Computed values

| compound | space group | case | functional | result |
|---|---|---|---|---|
| GaN | - | substitutional B impurity at the Ga site adjacent to a substitutional Fe impurity at the Ga site, charge 0, spin 5/2, about C1 symmetry, nucleus: N with 3 Ga at 1.95 Å and 1 Fe at 1.96 Å, 1.96 Å from the atom with the most spin | PBEsol on HSE06 geometries | isotropic ¹⁴N hfcc 4.72 MHz; dipolar hyperfine coupling T of ¹⁴N (A∥ = A_iso + 2T) 0.97 MHz; ¹⁴N nuclear quadrupole coupling constant -0.78 MHz; net spin within the atom's Voronoi cell 0.210 electrons |
| wurtzite AlN | P63mc | Mg on Al's site next to Y on Al's site, charge +1, spin 1, about C1 symmetry, nucleus: N with 2 Al at 1.88 to 1.91 Å, 1 Mg at 2.10 Å and 1 Y at 2.19 Å, with the most spin | PBEsol on HSE06 geometries | isotropic ¹⁴N hfcc 9.14 MHz; dipolar hyperfine coupling T of ¹⁴N (A∥ = A_iso + 2T) 10.7 MHz; ¹⁴N nuclear quadrupole coupling constant 2.84 MHz; net spin within the atom's Voronoi cell 0.538 electrons |
| BN | F-43m, #216 | substitutional S impurity at the N site adjacent to a B vacancy defect, charge -1, spin 1/2, about C3v symmetry, nucleus: N with 3 B at 1.49 to 1.51 Å, 2.35 Å from the atom with the most spin, mean of 3 alike | hybrid DFT (HSE06) | isotropic ¹⁴N hfcc 25.0 MHz; dipolar hyperfine coupling T of ¹⁴N (A∥ = A_iso + 2T) 8.76 MHz; ¹⁴N nuclear quadrupole coupling constant -2.06 MHz; asymmetry parameter η 0.13; net spin within the atom's Voronoi cell 0.156 electrons; net s-electron spin within the atom's projector augmented-wave sphere 0.010 electrons |
| beta-Si3N4 | P63/m | Pd on Si's site, charge -3, spin 1/2, about C1 symmetry, nucleus: N with 2 Si at 1.63 to 1.65 Å and 1 Pd at 2.01 Å, 2.01 Å from the atom with the most spin | hybrid DFT (HSE06) | isotropic ¹⁴N hfcc 7.66 MHz; dipolar hyperfine coupling T of ¹⁴N (A∥ = A_iso + 2T) 2.14 MHz; ¹⁴N nuclear quadrupole coupling constant -1.61 MHz; asymmetry parameter η 0.36; net spin within the atom's Voronoi cell 0.043 electrons; net s-electron spin within the atom's projector augmented-wave sphere 0.003 electrons |
| hexagonal La2O3 | P-3m1 | N on O's site next to N on O's site, charge +3, spin 1/2, on the O site with 4 La at a mean 2.39 Å and the O site with 4 La at a mean 2.39 Å, about Ci symmetry, nucleus: N with 1 N at 1.18 Å and 4 La at 2.58 to 2.99 Å, part of the defect and with the most spin, mean of 2 alike | hybrid DFT (HSE06) | isotropic ¹⁴N hfcc 6.43 MHz; dipolar hyperfine coupling T of ¹⁴N (A∥ = A_iso + 2T) 22.6 MHz; ¹⁴N nuclear quadrupole coupling constant 5.03 MHz; asymmetry parameter η 0.01; net spin within the atom's Voronoi cell 0.415 electrons; net s-electron spin within the atom's projector augmented-wave sphere 0.007 electrons |